Simulation summary

Task: estimate the r2SCAN+rVV10 result for Sc4Si3 (I-43d).
Answer: atomic volume 19.5 Å3/atom

Q: What does r²SCAN give for the (21-31) facet of Mg2CuZn3 (R-3m)?
A: The vacuum work function is 3.91 eV.

Task: estimate the r2SCAN+U result for Li2FeAlO4 (I-4).
Answer: shear modulus G 48 GPa and elastic modulus (E) 122 GPa

Q: What does r2SCAN+D4 give for SbAs (R3m)?
A: The formation energy from the elements is -0.01 eV per atom.